Computed values

trigonal Cu2LaSrSb2 (P-3m1); BLYP; DOS near EF (about ±0.4 eV): 0.377 states/eV per atom
monoclinic Ag2PtRhBa8 (P2/m), neutral native Rh interstitial (Rh_i), supercell size: 24 atoms; DFT (r2SCAN); DOS near EF (about ±0.4 eV): 0.603 states/eV per atom
rhombohedral Cu2MgBa (R-3m), Ag on the Mg site (Ag_Mg), site fraction 1/8; r2SCAN+rVV10; DOS near EF (about ±0.4 eV): 0.486 states/eV per atom
CrPt2Ni (P4/mmm), W substituting for Cr, 25% W; optB86b-vdW; DOS near EF (about ±0.4 eV): 1.036 states/eV per atom; spin polarisation in the vicinity of the Fermi level: 51.85 %; M_tot per cell: 9.277 Bohr magnetons; largest on-site spin moment: 2.929 Bohr magnetons